Computed values

Ca2NH [P-3m1], -3% uniaxial strain parallel to [0001] | GGA-PBEsol | mean transverse strain 0.078 %
MoSSe [P63mc], -0.8% uniaxial strain parallel to [1-100] | PBE+D3(BJ) | mean transverse strain 0.146 %
KCo2Hg9 [P6/mmm], -1% uniaxial strain parallel to [1-100] | GGA-PBE | mean transverse strain 0.432 %
RhNiAl2 [P4/mmm], -1.2% uniaxial strain parallel to [001] | GGA-PBE | mean transverse strain 0.492 %